Crystal & Symmetry & Case & Theory & Remark & Result \\
\hline
4H-SiC & P63mc & N on C's site next to interstitial N, in its lowest form at each charge & DD-r2SCAN & not checked against measurements & algebraically smallest eigenvalue of P$_{ij}$, the elastic dipole tensor, in the 0 charge state (positive if the crystal expands) 3.5 eV; intermediate principal elastic dipole component, charge 0 (sign convention: positive = expansive) 5.7 eV; elastic dipole tensor, max. principal value (q = 0, > 0 for expansion) 30.6 eV \\
θ-aluminum(III) oxide & No. 12 & point defect $\mathrm{Fe_{i}}$, in the lowest form on its migration path & HSE06 & the supercell may bias an open shell's anisotropy; not checked against measurements & minimum principal component of the elastic dipole tensor, charge state +1, Fermi level at the valence band maximum (positive for expansion) 10.6 eV; intermediate principal component of the defect elastic dipole in charge state +1, Fermi energy at the valence-band maximum, positive for a defect that expands the host 14.4 eV; largest eigenvalue of the defect force-dipole tensor at charge +1, with the Fermi level at the valence band edge (positive when the defect expands the lattice) 20.8 eV \\